Computed values

1. zinc-blende GaAs, platinum on the gallium site, energetically preferred configuration in each charge state: HSE06 (remark: the spin is unsure; it may have changed its form) strain-induced shift in formation energy for the lowest-energy defect orientation, uniaxial stress along [110], +1% strain, q = +1, EF = E_VBM -47 meV